According to r²SCAN+rVV10, wurtzite GaN co-doped with Ca (12.5% of cation sites) and Hf (12.5% of cation sites) (σ = 0, Ga36Ca6Hf6N48 SQS (one configuration), lowest path found for P reversal of 48 f.u., no constraint on the path) has a volume per cation site (at the transition state) of 25.27 Å³, a c/a ratio (at the transition state) of 1.600 and a computed band gap (at the transition state) of 1.58 eV. According to r²SCAN+rVV10, Pca2₁ HfO2 with 6.25% Al on cation sites, compensated by vacancies on 1.56% of O sites ((111) thin film, in-plane biaxial strain +1%, one Hf30Al2O63 quasirandom supercell, homogeneous ferroelectric switching along the polar/spacer layer-exchange path) has a volume per cation site (at the transition state) of 34.48 Å³ and a computed band gap (at the transition state) of 4.27 eV. At the r²SCAN+rVV10 level, polar orthorhombic (Pca21) ZrO2 with Ti on 6.25% of the cation sites (clamped to the polar phase's (001) plane at +1% biaxial strain, in its own lowest orientation, one quasi-random Zr30Ti2O64 cell) shows a volume per cation site of 33.97 Å³ and a mean in-plane stress (positive if tensile) of 2.2 GPa. According to r²SCAN+rVV10, wurtzite GaN with Lu on 16.7% of the cation sites (stress-free, one quasi-random Ga40Lu8N48 cell) has a volume per cation site of 24.14 Å³, a c/a ratio of 1.601 and a mean internal parameter u of 0.3812. At the r²SCAN+rVV10 level, wurtzite AlN with Gd on 4.17% of the cation sites (stress-free, one quasi-random Al46Gd2N48 cell) shows a volume per cation site of 21.31 Å³, a c/a ratio of 1.599 and a mean internal parameter u of 0.3822. According to r²SCAN+rVV10, polar orthorhombic (space group No. 29) Hf0.5Zr0.5O2 co-substituted with Ga (3.12% of cation sites) and Sc (3.12% of cation sites) plus compensating O-site vacancies (1.56% of O sites) (no applied stress, Hf15Zr15GaScO63 quasirandom supercell (one configuration), homogeneous reversal via polar-spacer layer interchange) (remark: the band's highest image may be no saddle; another path to the same state is lower) has a volume per cation site (at the transition state) of 36.34 Å³ and a computed band gap (at the transition state) of 3.97 eV. At the r²SCAN+rVV10 level, h-BN-like GaN with 8.33% Lu substitution on the cation sublattice, layers constrained to be planar (+2% biaxial strain relative to the wurtzite phase's (0001) plane, one Ga44Lu4N48 SQS cell) shows a volume per cation site of 22.70 Å³, a c/a ratio of 1.478 and a mean in-plane stress (positive if tensile) of -8.6 GPa. At the r²SCAN+rVV10 level, wurtzite AlN co-doped with Mg (8.33% of cation sites) and Si (8.33% of cation sites) (zero stress, one Al40Mg4Si4N48 special quasirandom structure (SQS)) shows a volume per cation site of 20.86 Å³, a c/a ratio of 1.603 and a mean internal parameter u of 0.3817. According to r²SCAN+rVV10, Pca2₁ ZrO2 with 6.25% Mn on cation sites, compensated by vacancies on 3.12% of O sites (no applied stress, Zr30Mn2O62 quasirandom supercell (one configuration), homogeneous reversal via polar-spacer layer interchange) has a volume per cation site (at the transition state) of 34.04 Å³ and a computed band gap (at the transition state) of 2.27 eV. According to r²SCAN+rVV10, wurtzite GaN with Y on 8.33% of the cation sites ((0001) film at -2% biaxial strain, one quasi-random Ga44Y4N48 cell) has a volume per cation site of 22.93 Å³, a c/a ratio of 1.667, a mean internal parameter u of 0.3731 and a mean in-plane stress (positive if tensile) of -8.2 GPa. According to r²SCAN+rVV10, polar orthorhombic (Pca21) ZrO2 with La on 3.12% of the cation sites and Ta on 3.12% of the cation sites (stress-free, one quasi-random Zr30LaTaO64 cell) has a volume per cation site of 34.20 Å³ and a mean polar displacement of the anions from their fluorite sites of 0.285 Å. According to r²SCAN+rVV10, polar orthorhombic (Pca21) HfO2 with Ba on 3.12% of the cation sites and compensating vacancies on 1.56% of the O sites ((001) film at -1% biaxial strain, one quasi-random Hf31BaO63 cell, uniform polarization reversal with the polar and spacer layers swapping roles) has a volume per cation site (at the transition state) of 33.04 Å³ and a computed band gap (at the transition state) of 4.65 eV.